Relaxed structures from a DFT study of Ag at the Σ9 (114)[1-10] symmetric tilt grain boundary in fcc Cu

They can include metastable forms and reference structures, such as a clean host or a free molecule. Learned potentials proposed many of the starting structures, and made any amorphous part.

A bicrystal and its third vector (AgCu215), relaxed in r2SCAN:
216
Lattice="10.1135 0 0.0001 5.0567 10.727 0.0001 0.0001 0.0002 22.9504" pbc="T T T"
Cu 5.692 7.982 0.039
Cu 8.222 7.982 0.039
Cu 10.75 7.982 0.04
Cu 13.277 7.982 0.04
Cu 3.164 4.627 0.595
Cu 5.692 4.627 0.595
Cu 8.221 4.627 0.595
Cu 10.749 4.627 0.595
Cu 0.635 0.575 1.017
Cu 3.165 0.575 1.018
Cu 5.693 0.575 1.018
Cu 8.221 0.575 1.018
Cu 4.428 6.588 1.573
Cu 6.957 6.587 1.57
Cu 9.486 6.587 1.573
Cu 12.014 6.587 1.574
Cu 4.428 9.207 2.004
Cu 6.957 9.207 2.001
Cu 9.485 9.207 2.003
Cu 12.013 9.207 2.006
Cu 3.166 2.738 2.141
Cu 5.694 2.739 2.143
Cu 8.22 2.739 2.143
Cu 10.748 2.738 2.142
Cu 3.166 5.024 3.012
Cu 5.695 5.025 3.012
Cu 8.219 5.025 3.012
Cu 10.748 5.024 3.012
Cu 1.9 0.831 3.153
Cu 4.43 0.831 3.156
Cu 6.957 0.831 3.158
Cu 9.484 0.831 3.156
Cu 5.694 7.461 3.555
Cu 8.219 7.461 3.555
Cu 10.749 7.461 3.558
Cu 13.279 7.461 3.558
Cu 1.9 3.257 4.212
Cu 4.431 3.259 4.216
Cu 6.957 3.261 4.221
Cu 9.483 3.259 4.216
Cu 5.694 9.756 4.286
Cu 8.22 9.756 4.286
Cu 10.749 9.757 4.291
Cu 13.278 9.757 4.29
Cu 4.433 5.728 5.02
Cu 6.957 5.729 5.028
Cu 9.48 5.728 5.021
Cu 12.014 5.727 5.018
Cu 3.164 1.409 5.234
Cu 5.692 1.412 5.24
Cu 8.221 1.412 5.24
Cu 10.75 1.409 5.234
Cu 4.435 8.042 5.718
Cu 6.957 8.039 5.723
Cu 9.479 8.043 5.718
Cu 12.014 8.042 5.722
Cu 10.747 3.95 6.228
Cu 3.166 3.95 6.228
Cu 5.691 3.959 6.242
Cu 8.222 3.959 6.242
Cu 6.957 10.352 6.424
Cu 9.481 10.36 6.423
Cu 12.014 10.363 6.426
Cu 14.546 10.36 6.422
Cu 3.177 6.318 7.135
Cu 10.736 6.318 7.135
Cu 5.695 6.324 7.172
Cu 8.218 6.324 7.172
Cu 1.9 2.094 7.254
Cu 4.426 2.107 7.258
Cu 6.957 2.111 7.26
Cu 9.487 2.107 7.258
Cu 5.697 8.619 7.888
Cu 8.217 8.619 7.888
Cu 10.733 8.647 7.859
Cu 13.293 8.647 7.859
Cu 4.42 4.532 8.335
Cu 6.956 4.532 8.333
Cu 9.493 4.532 8.335
Cu 12.013 4.478 8.309
Cu 0.636 0.318 8.443
Cu 3.164 0.318 8.443
Cu 5.689 0.338 8.444
Cu 8.225 0.337 8.444
Cu 3.167 2.591 9.34
Cu 5.692 2.616 9.341
Cu 8.222 2.616 9.341
Cu 10.747 2.59 9.341
Cu 4.504 6.876 9.484
Cu 6.957 6.876 9.482
Cu 9.41 6.876 9.483
Ag 12.013 6.872 9.486
Cu 6.957 9.477 9.882
Cu 9.49 9.477 9.879
Cu 12.013 9.525 9.893
Cu 14.537 9.476 9.879
Cu 3.174 4.71 10.511
Cu 10.739 4.71 10.511
Cu 5.694 4.766 10.483
Cu 8.219 4.766 10.482
Cu 0.636 0.695 10.868
Cu 3.164 0.695 10.868
Cu 5.688 0.712 10.873
Cu 8.225 0.712 10.872
Cu 1.9 2.696 11.541
Cu 4.429 2.708 11.537
Cu 6.957 2.722 11.529
Cu 9.484 2.708 11.537
Cu 5.693 8.141 11.464
Cu 8.22 8.14 11.463
Cu 10.742 8.179 11.507
Cu 13.285 8.179 11.507
Cu 4.42 6.116 12.069
Cu 6.957 6.111 12.075
Cu 9.493 6.116 12.069
Cu 12.013 6.105 12.106
Cu 6.956 10.165 12.517
Cu 9.481 10.175 12.523
Cu 12.013 10.186 12.527
Cu 14.545 10.176 12.523
Cu 5.691 4.143 13.049
Cu 8.223 4.143 13.049
Cu 3.164 4.132 13.059
Cu 10.75 4.132 13.059
Cu 3.164 1.521 13.509
Cu 5.692 1.53 13.505
Cu 8.221 1.53 13.505
Cu 10.749 1.521 13.509
Cu 4.435 7.994 13.645
Cu 6.957 7.993 13.638
Cu 9.478 7.994 13.644
Cu 12.013 7.997 13.653
Cu 4.427 5.703 14.496
Cu 6.957 5.703 14.496
Cu 9.487 5.703 14.495
Cu 12.014 5.7 14.51
Cu 5.695 9.901 14.654
Cu 8.219 9.901 14.654
Cu 10.747 9.903 14.653
Cu 13.28 9.903 14.654
Cu 6.957 3.273 15.046
Cu 1.9 3.267 15.054
Cu 4.43 3.271 15.05
Cu 9.484 3.271 15.05
Cu 5.694 7.467 15.711
Cu 8.22 7.467 15.711
Cu 10.747 7.468 15.713
Cu 13.28 7.468 15.713
Cu 1.9 0.974 15.79
Cu 4.427 0.976 15.787
Cu 6.956 0.978 15.785
Cu 9.486 0.977 15.787
Cu 3.166 4.995 16.518
Cu 5.693 4.997 16.514
Cu 8.221 4.997 16.514
Cu 10.747 4.995 16.518
Cu 4.429 9.322 16.728
Cu 6.957 9.321 16.73
Cu 9.484 9.321 16.728
Cu 12.013 9.322 16.726
Cu 3.165 2.685 17.222
Cu 5.693 2.687 17.22
Cu 8.22 2.687 17.219
Cu 10.748 2.685 17.222
Cu 4.429 6.768 17.724
Cu 6.957 6.768 17.725
Cu 9.484 6.768 17.724
Cu 12.014 6.767 17.723
Cu 0.635 0.373 17.924
Cu 3.164 0.373 17.924
Cu 5.693 0.374 17.921
Cu 8.22 0.374 17.921
Cu 4.429 4.395 18.659
Cu 6.957 4.396 18.657
Cu 9.484 4.395 18.659
Cu 12.013 4.394 18.659
Cu 5.692 8.62 18.74
Cu 8.221 8.619 18.74
Cu 10.75 8.619 18.738
Cu 13.278 8.62 18.738
Cu 1.9 2.1 19.389
Cu 4.428 2.101 19.388
Cu 6.956 2.102 19.387
Cu 9.484 2.101 19.388
Cu 3.164 6.192 19.802
Cu 5.693 6.192 19.804
Cu 8.221 6.192 19.804
Cu 10.75 6.192 19.802
Cu 6.957 10.39 19.933
Cu 9.486 10.39 19.932
Cu 12.013 10.391 19.932
Cu 14.541 10.391 19.933
Cu 4.428 8.104 20.811
Cu 6.957 8.104 20.812
Cu 9.486 8.104 20.811
Cu 12.014 8.105 20.811
Cu 3.164 3.844 20.949
Cu 5.692 3.844 20.948
Cu 8.221 3.844 20.948
Cu 10.749 3.844 20.948
Cu 0.636 1.227 21.373
Cu 3.164 1.226 21.373
Cu 5.693 1.227 21.372
Cu 8.221 1.227 21.372
Cu 4.428 5.943 21.939
Cu 6.956 5.942 21.939
Cu 9.485 5.942 21.939
Cu 12.013 5.943 21.938
Cu 6.957 9.997 22.353
Cu 9.486 9.997 22.352
Cu 12.014 9.997 22.353
Cu 14.542 9.997 22.353
Cu 1.9 2.611 22.914
Cu 4.429 2.611 22.914
Cu 6.957 2.611 22.914
Cu 9.485 2.611 22.914

A bicrystal and its third vector (AgCu53), relaxed in r2SCAN:
54
Lattice="2.5284 0 0 0 10.727 0.0006 0 0.0013 23.1044" pbc="T T T"
Cu 0.634 8.003 0.027
Cu 0.634 4.628 0.575
Cu 0.634 0.573 1.025
Cu 1.898 6.594 1.551
Cu 1.898 9.21 2.001
Cu 0.634 2.744 2.137
Cu 0.634 5.029 2.991
Cu 1.898 0.842 3.167
Cu 0.634 7.462 3.543
Cu 1.898 3.267 4.212
Cu 0.634 9.76 4.285
Cu 1.898 5.714 5.005
Cu 0.634 1.428 5.257
Cu 1.898 8.033 5.707
Cu 0.634 3.936 6.25
Cu 1.898 10.367 6.421
Cu 0.634 6.284 7.126
Cu 1.898 2.095 7.305
Cu 0.634 8.644 7.835
Cu 1.898 4.453 8.377
Cu 0.634 0.307 8.466
Cu 0.634 2.549 9.423
Ag 1.898 6.845 9.558
Cu 1.898 9.472 9.902
Cu 0.634 4.632 10.638
Cu 0.634 0.631 10.924
Cu 0.634 8.274 11.645
Cu 1.898 2.618 11.658
Cu 1.899 6.139 12.18
Cu 1.898 10.254 12.684
Cu 0.634 4.131 13.146
Cu 0.634 1.555 13.669
Cu 1.898 8.017 13.772
Cu 1.898 5.711 14.597
Cu 0.634 9.913 14.799
Cu 1.898 3.294 15.174
Cu 0.634 7.472 15.835
Cu 1.898 0.994 15.925
Cu 0.634 5.017 16.633
Cu 1.898 9.326 16.866
Cu 0.634 2.707 17.352
Cu 1.898 6.783 17.857
Cu 0.634 0.388 18.056
Cu 1.898 4.415 18.789
Cu 0.634 8.634 18.88
Cu 1.898 2.12 19.521
Cu 0.634 6.209 19.942
Cu 1.898 10.409 20.069
Cu 1.898 8.124 20.953
Cu 0.634 3.857 21.089
Cu 0.634 1.246 21.508
Cu 1.898 5.959 22.079
Cu 1.898 10.022 22.493
Cu 1.898 2.609 23.066
